First-principles data

monoclinic hafnia, N_O-Cu_i pair, charge -1, spin 1/2, on the O site with 4 Hf at a mean 2.20 Å, about C1 symmetry, nucleus: Hf with 7 O at 2.03 to 2.29 Å, 4.3 Å from the atom with the most spin; DD-PBE0 on HSE06 geometries (remark: hardly checked against measurements for such a metal; this charge is never the stable one; the orbital term is left out, and may be large; the isotropic part lacks core polarization); Hf-177 isotropic HFCC 39.7 MHz; dipolar ¹⁷⁷Hf hyperfine coupling constant T (A∥ = a_iso + 2T) 1.25 MHz
Zr(N(CH3)2)4(g) + HCl(g) → Zr(N(CH3)2)3Cl(g) + HN(CH3)2(g); ωB97X-D3(BJ); entropy of reaction at 298 K and 1 bar 16.3 J/(mol K); zero-point energy correction to the reaction enthalpy 18.1 kJ mol⁻¹
surface reaction Si2H6* → SiH3SiH2* + H* over Mo(110) in the presence of 2.3 adsorbed acac groups per nm², 1.75 nm² cell, acac: acetylacetonate; harmonic transition-state theory on optB88-vdW//rev-vdW-DF2 (remark: the same calculation in rev-vdW-DF2 missed its lab check on clean surfaces' barriers; it may split as it lands; the layer has a lower arrangement that the search missed; further bonds break past the saddle); log10 of the forward rate constant in s⁻¹ at 200 °C 13.0; log10 of the forward rate constant in s⁻¹ at 300 °C 13.0; log10 of the forward rate constant in s⁻¹ at 400 °C 13.0
TaN (P-62m), V migration by the vacancy mechanism, on Ta's site, paired with a vacancy of Ta, rich limits set by the pure elements or spontaneous vacancies, ignoring other compounds; RPBE on r2SCAN geometries (remark: the same calculation in r2SCAN missed its lab check; may not be converged with the cell's size; diffusion in real samples may be far faster); diffusion activation energy at the equilibrium vacancy concentration under Ta-rich conditions 5.93 eV; diffusion activation energy at the equilibrium vacancy concentration under N-rich conditions 3.96 eV
Si nitride Si-N scission by HCl (Si(NH2)3-N(SiH3)2 cluster, aqueous phase), explicit solvation by 3 extra waters, 1 molar etchant in preassociated form, direct channel, not via an adduct; ωB97M-V/C-PCM//B3LYP-D4 (remark: this method missed its lab check; the change with temperature is unreliable; another of the molecules may react from a side branch more easily; ωB97M-V's Si-N barriers are far below those from measured etch rates); log10(k_Eyring/s⁻¹) per bond at 80 °C with 1 mol/L pre-associated etchant -1.0
Mo3Si (trimolybdenum silicide) (#223), F randomly substituted for Mo, c = 6.2/100 per lattice site, or 8% relative to Mo sites only; PBEsol (remark: many defects may have changed form on relaxing); minimum F–F nearest-neighbor distance 2.07 Å; smallest separation between any fluorine atom and its nearest silicon neighbour 1.76 Å; smallest separation between any fluorine atom and its nearest molybdenum neighbour 2.03 Å; minimum Si–Si nearest-neighbor distance 3.81 Å; smallest separation between any silicon atom and its nearest molybdenum neighbour 2.48 Å; minimum Mo–Mo nearest-neighbor distance 2.34 Å
interstitial O near the interface of amorphous ZrO2 on amorphous Al2O3, 0.2 Å into the amorphous Al2O3 from interface 2, bonded to 1 Al + 1 O + 2 Zr at charge 0, bonded to 1 Al + 2 Zr at charge -2; TASK (remark: one site in one model; a metastable level in HSE06; the same calculation in HSE06 missed its lab check); 0/-1 trap level above the valence band edge of amorphous ZrO2 1.47 eV
aqueous oxidation of the Si-Sb bond of SiH2(OH)-SbH2 (a cluster model of antimony-doped silicon) by H2O2 with F⁻, 3 extra waters included explicitly, relative to the preassociated etchant at 1 M, multistep oxidation path; PBE0-D3(BJ)/SMD//B3LYP-D4 (remark: this method missed its lab check; a structure keeps a stray imaginary mode); G(reactant complex) − G(separated reactants) at 25 °C 3.5 kJ mol⁻¹